DFT results

We ran r2SCAN+rVV10 on a P monomer on Zn(0001) (remark: not checked against measurements) and found that its atomic adsorption energy with respect to the isolated atom (negative means binding) is -3.254 eV. When Mo_1 on clean InAs(110) is calculated with r2SCAN+rVV10 (remark: this method missed its lab check on metal adatoms; the adatom is metastable, as it's lower once it enters or rearranges the surface; it lies within the top layers, so is no ordinary adatom; functionals disagree on its spin), the atomic adsorption energy with respect to the isolated atom (negative means binding) is -2.481 eV. When the Co monomer on Ta(110) with a quarter of the first-layer atoms replaced by Cr is calculated with DFT-PBEsol (remark: the same calculation in r2SCAN+rVV10 missed its lab check on metal adatoms; functionals disagree on its spin; the added element's arrangement is assumed), the atomic adsorption energy with respect to the isolated atom (negative means binding) is -5.708 eV. We ran DFT-PBEsol on one adsorbed Ni atom on a (100)-oriented Cu substrate compressed by 3% along both in-plane directions (remark: the same calculation in r2SCAN+rVV10 missed its lab check on metal adatoms) and found that its atomic adsorption energy with respect to the isolated atom (negative means binding) is -4.052 eV. We ran DFT-PBEsol on a single Co adatom on two layers of pseudomorphic Cu on Rh(111) (remark: the same calculation in r2SCAN+rVV10 missed its lab check on metal adatoms; the added element's arrangement is assumed) and found that its atomic adsorption energy with respect to the isolated atom (negative means binding) is -3.365 eV. When a single Cl adatom on the adsorbate-free W-terminated WC(0001) face is calculated with RPBE (remark: not checked against measurements), the atomic adsorption energy with respect to the isolated atom (negative means binding) is -3.934 eV. When a Cl monomer on Ni(100) is calculated with RPBE (remark: not checked against measurements), the atomic adsorption energy with respect to the isolated atom (negative means binding) is -3.349 eV. When a Ga monomer on Ir(100) is calculated with RPBE (remark: the same calculation in r2SCAN+rVV10 missed its lab check on metal adatoms), the atomic adsorption energy with respect to the isolated atom (negative means binding) is -4.076 eV.